Computed values

With HSE06, on the structure from r²SCAN+U, of the electrons alone, at long wavelengths, we obtain for BaMo2(PO4)3 (space group Cc) an optical anisotropy Δn of 0.081 and a real part of the refractive index of 1.818.